We ran r2SCAN+rVV10 on PtNiF2 (#166) ((0001) in-plane biaxial strain of +1.2%) and found that its relative change in the (0001) interplanar spacing is -0.753 %.
We ran DFT-HSE06 on KCdCrBr6 (#149) ((0001) in-plane biaxial strain of -1%) and found that its relative change in the (0001) interplanar spacing is 1.637 %.